Calculated properties

The reaction Hf(MeCp)2Me(OMe) → Hf(MeCp)2(OMe)* + Me* (Hf(MeCp)2Me(OMe) = methoxo(methyl)bis(methylcyclopentadienyl)hafnium) at a full inhibitor layer of acetic acid (bound by AcOH → C2H3O2* + ½ H2; 7.4 per nm²) on clean (110) surface of tungsten (1.48 nm² cell, gas at 10 Pa) was studied in transition-state theory on rev-vdW-DF2//r2SCAN+rVV10 (remark: not checked against measurements; from a constrained structure, not a true saddle; its electronic state is in doubt; with estimated vibrations), where its log10 of the rate constant of the reaction from the adsorbed state in s⁻¹ (250 °C) equals -58.6. Within transition-state theory on rev-vdW-DF2//r2SCAN+rVV10, the reaction RuCpEt(CO)2 → Ru(C5H5)(CO)2* + Et* (RuCpEt(CO)2 = dicarbonyl(cyclopentadienyl)(ethyl)ruthenium) on bare Pt(111) (1.07 nm² cell, gas at 10 Pa) (remark: this method missed its lab check on sticking probabilities; a lower path may exist; its electronic state is in doubt; with estimated vibrations) is found to have a log10 of the rate constant of the reaction from the adsorbed state in s⁻¹ (250 °C) of 4.0. Within transition-state theory on optB88-vdW//r2SCAN+rVV10, the reaction [C4H12NSi]* + Mo(PhEt)2 → [C4H12NSi]Mo(PhEt)* + PhEt (Mo(PhEt)2 = bis(ethylbenzene)molybdenum) at a full inhibitor layer of bis(dimethylamino)dimethylsilane (bound by SiMe2(NMe2)2 + H* → SiC4H12N* + C2H7N; 2.1 per nm²), less one molecule per cell, on amorphous SiO2 with 4.1 OH per nm² (1.45 nm² cell, gas at 10 Pa) (remark: not checked against measurements; a lower path may exist; from a constrained structure, not a true saddle; one patch of a glass that a learned potential made; the reference layer relaxed to a lower form; the slab has a lower form; with estimated vibrations) is found to have a log10 of the rate constant of the reaction from the adsorbed state in s⁻¹ (250 °C) of -11.6. The reaction O-H* + Mo(NtBu)2(NMe2)2 → O-Mo(NtBu)2(NMe2)* + HNMe2 (Mo(NtBu)2(NMe2)2 = bis(tert-butylimido)bis(dimethylamido)molybdenum) at a full inhibitor layer of (dimethylamino)trimethylsilane (bound by SiMe3(NMe2) + H* → SiC3H9* + C2H7N; 2.7 per nm²) on amorphous Al2O3 with 7.2 OH per nm² (1.11 nm² cell, gas at 10 Pa) was studied in transition-state theory on HSE06-D3(BJ)//r2SCAN+rVV10 (remark: not checked against measurements; crowded by its periodic images; one patch of a glass that a learned potential made; the slab has a lower form; with estimated vibrations), where its log10 of the rate constant of the reaction from the adsorbed state in s⁻¹ (250 °C) equals -19.8.